PBEsol on HSE06 geometries predicts that the point defect Co_Hf in monoclinic hafnium oxide (charge -2, spin 3/2, about C1 symmetry, nucleus: Co with 6 O at 2.06 to 2.29 Å, part of the defect and with the most spin) (remark: transition-metal guests' couplings missed their lab check; the orbital term is left out, and may be large) has an A_iso(⁵⁹Co) of -146 MHz and an axial part (A∥ − A_iso)/2 of the ⁵⁹Co hyperfine coupling of 19.6 MHz.